Calculated properties

According to DFT-PBE, Pd4Al (I4/m) has a heat of formation of -0.51 eV/atom.

At the r2SCAN+U level, Fe4O5 (Cmcm) shows a heat of formation of -1.54 eV/atom.

According to DFT-HSE06, Tl3TaO4 (P63) has a heat of formation of -1.64 eV/atom.

According to r2SCAN+rVV10, CuZn2AlTe4 (I-42m) has a heat of formation of -0.47 eV/atom.

According to DFT-PBE, spinel magnesium manganese(III) oxide (I41/amd) has a heat of formation of -1.97 eV/atom.

At the r2SCAN+rVV10 level, Cs2AgAuBr6 (I4/mmm) shows a heat of formation of -1.08 eV/atom.

At the DFT-HSE06 level, Mg2HgF6 (P-31m) shows a heat of formation of -2.94 eV/atom.

At the DFT-PBE level, Cs3Sc2Br9 (P-3m1) shows a heat of formation of -1.81 eV/atom.

At the DFT-PBE level, LiCrS2 (P63mc) shows a heat of formation of -1.02 eV/atom.

At the PBE0 level, Sr2ThHfO6 (R3) shows a heat of formation of -3.45 eV/atom.

According to DFT-PBEsol, Co4Be3As (Im-3m) has a heat of formation of -0.35 eV/atom.

At the r2SCAN+D4 level, OH2SeCl2 (P-1) shows a heat of formation of -0.65 eV/atom.

At the DFT-r2SCAN level, Na2Ca2(O2)3 (I213) shows a heat of formation of -1.57 eV/atom.

At the DFT-r2SCAN level, NaCuFe2S4 (P21/m) shows a heat of formation of -0.70 eV/atom.

At the DFT-r2SCAN level, Ac2ZrS5 (Pbam) shows a heat of formation of -2.28 eV/atom.

At the r2SCAN+rVV10 level, NaOs2Si2 (I4/mmm) shows a heat of formation of -0.19 eV/atom.

At the DFT-r2SCAN level, KAu2Bi (Pmmn) shows a heat of formation of -0.26 eV/atom.

At the r2SCAN+U level, barium zinc oxide (C2/c) (spin polarization neglected) shows a heat of formation of -2.24 eV/atom.

At the r2SCAN+rVV10 level, Cs3TaTe4 (I-43m) shows a heat of formation of -0.98 eV/atom.

At the DFT-PBE level, Zr6NiTe2 (P-62m) shows a heat of formation of -0.59 eV/atom.

At the DFT-r2SCAN level, Ba9Sr11O20 (P4/mmm) shows a heat of formation of -2.85 eV/atom.

According to DFT-r2SCAN, NaLiFe2Cl6 (Pmn21) has a heat of formation of -1.45 eV/atom.

At the DFT-r2SCAN level, ZnCo3O4 (Pmn21) shows a heat of formation of -1.23 eV/atom.

At the r2SCAN+D4 level, GeBr2Cl (C2/m) shows a heat of formation of -0.79 eV/atom.